When Bi2ZrO5 (space group R-3m) is calculated with r2SCAN+rVV10, the ρ_calc is 9.06 g/cm^3, the energy above the convex hull of competing phases is 100 meV per atom and the atomisation energy per atom is 5.33 eV atom⁻¹.
We ran r²SCAN on orthorhombic NdYSc₂O₆ (space group #26) and found that its ρ_calc is 5.52 g/cm^3 and its energy above the convex hull of competing phases is 10 meV per atom.
When trigonal BC₃N (space group #156) is calculated with r²SCAN, the ρ_calc is 2.13 g/cm^3, the energy above the convex hull of competing phases is 6 meV per atom, the atomisation energy per atom is 7.31 eV atom⁻¹ and the density of states at the Fermi level is 0.01 per eV per atom.
We ran r²SCAN on monoclinic Ga₂ZrO₅ (space group #14) and found that its ρ_calc is 6.17 g/cm^3, its energy above the convex hull of competing phases is 60 meV per atom and its atomisation energy per atom is 5.84 eV atom⁻¹.
We ran r²SCAN on trigonal Tl₃LuCd₄Zn₆Mn₂Sc₂S₁₈ (space group #164) and found that its ρ_calc is 4.94 g/cm^3, its energy above the convex hull of competing phases is 29 meV per atom, its atomisation energy per atom is 3.68 eV atom⁻¹ and its density of states at the Fermi level is 0.00 per eV per atom.
When tetragonal Co₂FeRuS₅ (space group #82) is calculated with r2SCAN+rVV10, the ρ_calc is 5.10 g/cm^3, the energy above the convex hull of competing phases is 109 meV per atom, the atomisation energy per atom is 4.59 eV atom⁻¹ and the density of states at the Fermi level is 0.26 per eV per atom.
We ran r²SCAN on monoclinic ordered AgIn₀.₅Al₀.₅O₂ (space group #15) and found that its ρ_calc is 6.87 g/cm^3, its energy above the convex hull of competing phases is 36 meV per atom and its atomisation energy per atom is 4.56 eV atom⁻¹.
When monoclinic Cu₂Ti₂O₅ (space group #5) is calculated with r²SCAN, the ρ_calc is 4.54 g/cm^3, the energy above the convex hull of competing phases is 62 meV per atom and the atomisation energy per atom is 5.81 eV atom⁻¹.
We ran r²SCAN on trigonal Cr₅Po₂Te₆ (space group #164) and found that its ρ_calc is 6.99 g/cm^3, its energy above the convex hull of competing phases is 17 meV per atom, its atomisation energy per atom is 3.10 eV atom⁻¹ and its density of states at the Fermi level is 0.30 per eV per atom.
We ran r2SCAN+U on GeRu2O7 (space group C2/c) and found that its ρ_calc is 6.29 g/cm^3 and its energy above the convex hull of competing phases is 78 meV per atom.
We ran r2SCAN+rVV10 on monoclinic Ag₂GeRuS₄ (space group #10) (non-spin-polarized) and found that its ρ_calc is 5.49 g/cm^3 and its atomisation energy per atom is 4.01 eV atom⁻¹.
When tetragonal BaGa₄ (space group #139) is calculated with r²SCAN, the ρ_calc is 6.18 g/cm^3, the energy above the convex hull of competing phases is -121 meV per atom, the atomisation energy per atom is 3.19 eV atom⁻¹ and the density of states at the Fermi level is 0.25 per eV per atom.
We ran r²SCAN on monoclinic ScNi₄Si₃ (space group #8) and found that its ρ_calc is 6.05 g/cm^3, its energy above the convex hull of competing phases is 51 meV per atom, its atomisation energy per atom is 5.24 eV atom⁻¹ and its density of states at the Fermi level is 0.41 per eV per atom.
When hexagonal Mo₂ReC₃ (space group #189) is calculated with r²SCAN, the ρ_calc is 11.25 g/cm^3, the energy above the convex hull of competing phases is 18 meV per atom, the atomisation energy per atom is 7.05 eV atom⁻¹ and the density of states at the Fermi level is 0.24 per eV per atom.
When SnSe2 (space group Pa-3) (no spin) is calculated with r2SCAN+rVV10, the ρ_calc is 5.27 g/cm^3, the atomisation energy per atom is 3.18 eV atom⁻¹ and the density of states at the Fermi level is 0.091 per eV per atom. As measured, SnSe2 (P-3m1) has a cohesive energy of 3.03 eV per atom (heats of formation). As measured, SnSe2 (trigonal, P-3m1) has a density of 6.01 g/cm³.
We ran r²SCAN on rhombohedral Er₂Fe₁₇H (space group #166) and found that its ρ_calc is 8.23 g/cm^3, its energy above the convex hull of competing phases is 79 meV per atom and its density of states at the Fermi level is 0.49 per eV per atom.
We ran r²SCAN on Ba2SrCa2(BO3)3Cl (space group C2) (no spin) and found that its ρ_calc is 4.05 g/cm^3 and its atomisation energy per atom is 6.16 eV atom⁻¹.
We ran r2SCAN+rVV10 on monoclinic Zn₂In₂Se₅ (space group #6) and found that its ρ_calc is 5.50 g/cm^3, its energy above the convex hull of competing phases is 11 meV per atom and its atomisation energy per atom is 3.21 eV atom⁻¹.
We ran r²SCAN on hexagonal Zr₃Ti₂Mn₃ (space group #194) and found that its ρ_calc is 6.12 g/cm^3, its energy above the convex hull of competing phases is 110 meV per atom, its atomisation energy per atom is 4.50 eV atom⁻¹ and its density of states at the Fermi level is 0.64 per eV per atom.
When monoclinic IrO(NO₃)₂ (space group #11) is calculated with r2SCAN+rVV10, the ρ_calc is 4.28 g/cm^3, the energy above the convex hull of competing phases is 104 meV per atom, the atomisation energy per atom is 4.05 eV atom⁻¹ and the density of states at the Fermi level is 0.18 per eV per atom.
When Hf2VMn3 (space group P63/mmc) is calculated with r²SCAN, the ρ_calc is 10.17 g/cm^3, the energy above the convex hull of competing phases is 6 meV per atom, the atomisation energy per atom is 4.70 eV atom⁻¹ and the density of states at the Fermi level is 0.65 per eV per atom.
We ran r²SCAN on monoclinic V₇CrGa₄N₄ (space group #12) and found that its ρ_calc is 6.59 g/cm^3, its energy above the convex hull of competing phases is 29 meV per atom, its atomisation energy per atom is 4.98 eV atom⁻¹ and its density of states at the Fermi level is 0.59 per eV per atom.
When orthorhombic GaSbS₃ (space group #62) is calculated with optB86b-vdW, the ρ_calc is 4.23 g/cm^3 and the energy above the convex hull of competing phases is 28 meV per atom.
When SrCaMoTe4 (space group P-1) is calculated with r²SCAN, the ρ_calc is 5.23 g/cm^3, the energy above the convex hull of competing phases is 271 meV per atom, the atomisation energy per atom is 3.65 eV atom⁻¹ and the density of states at the Fermi level is 0.35 per eV per atom.
We ran r²SCAN on triclinic SrRu₂SiBi₂ (space group #1) and found that its ρ_calc is 8.46 g/cm^3, its energy above the convex hull of competing phases is 75 meV per atom, its atomisation energy per atom is 4.44 eV atom⁻¹ and its density of states at the Fermi level is 0.42 per eV per atom.
We ran r²SCAN on SrPd2Ge4 (space group C2/m) and found that its ρ_calc is 6.86 g/cm^3, its atomisation energy per atom is 4.05 eV atom⁻¹ and its density of states at the Fermi level is 0.452 per eV per atom.
When triclinic BaGeO₂ (space group #2) is calculated with r²SCAN, the ρ_calc is 5.48 g/cm^3, the energy above the convex hull of competing phases is 75 meV per atom and the atomisation energy per atom is 5.20 eV atom⁻¹.
We ran r²SCAN on Ba2LaTc2O6N (space group I4/mmm) and found that its ρ_calc is 6.98 g/cm^3, its energy above the convex hull of competing phases is 81 meV per atom and its atomisation energy per atom is 5.87 eV atom⁻¹.
We ran r2SCAN+rVV10 on monoclinic In₂Se₂S (space group #9) and found that its ρ_calc is 4.95 g/cm^3, its energy above the convex hull of competing phases is 34 meV per atom and its atomisation energy per atom is 3.43 eV atom⁻¹.
When tetragonal Cu₃Sn₂O₅ (space group #129) is calculated with r2SCAN+rVV10, the ρ_calc is 6.61 g/cm^3, the energy above the convex hull of competing phases is 333 meV per atom and the atomisation energy per atom is 4.36 eV atom⁻¹.
We ran r2SCAN+U on tetragonal SrCoO₂F (space group #129) and found that its ρ_calc is 4.78 g/cm^3 and its energy above the convex hull of competing phases is 85 meV per atom.
When Te2S (space group C2) is calculated with r2SCAN+rVV10, the ρ_calc is 5.31 g/cm^3, the energy above the convex hull of competing phases is 19 meV per atom and the atomisation energy per atom is 2.68 eV atom⁻¹.